Calculated properties

Ge2Si (#119), Cu(i)^{×} defect, 30-atom supercell, Si-rich conditions by PBE -> formation energy 1.5 eV
AlBN2 (Cm), neutral B vacancy (site 1 of 2), 32-atom cell, from the pure elements by PET-OMat-S (machine-learned potential) -> formation energy 7.6 eV
ZrBrCl (#129), Va(Cl)^{×} defect, 24-atom cell, chemical potentials of the pure elements by PBE -> formation energy 0.3 eV
InAlPSb (#160), Va(In)^{×} defect, 28-atom cell, chemical potentials of the pure elements by MACE-MPA-0+D3(BJ) (machine-learned potential) -> formation energy 2.2 eV
Ba7Ga4As9 (#59), Ba(i)^{×} defect, 40-atom cell, chemical potentials of the pure elements by AM05 (remark: doubtful: it includes the strain energy of another functional's geometry) -> formation energy 1.5 eV
Ge3Si (Cm), neutral Si vacancy (site 3 of 3), 36-atom cell, Si-rich by MACE-MPA-0 (machine-learned potential) -> formation energy 2.1 eV
zincblende gallium monophosphide, P(Ga)^{×} defect, 32-atom supercell, P-rich conditions by PBEsol -> formation energy 1.9 eV
BaO2 (Pnma), neutral O vacancy (site 1 of 2), 24-atom cell, O-rich by PBE+D3(BJ) (remark: doubtful: it includes the strain energy of another functional's geometry) -> formation energy 0.7 eV